TaMnN [P4/nmm, No. 129] by r2SCAN meta-GGA -> magnetic moment 0.0 μB per atom
orthorhombic perovskite strontium hafnate [Pnma, No. 62] by r2SCAN meta-GGA -> magnetic moment 0.0 μB per atom
EuGe2-type barium disilicide by r2SCAN+rVV10 -> magnetic moment 0.0 μB per atom
Hf7Ge8 [P2_1, No. 4] by GGA-PBEsol -> magnetic moment 0.0 μB per atom